DFT results

Task: estimate the r2SCAN+rVV10 result for MnAgCs$_{2}$Cl$_{6}$ (Fm$\bar{3}$m).
Answer: formation energy -1.8 eV atom⁻¹

Q: What does r2SCAN+rVV10 give for Bi$_{2}$Na$_{5}$K (R3m)?
A: The formation energy is -0.5 eV atom⁻¹.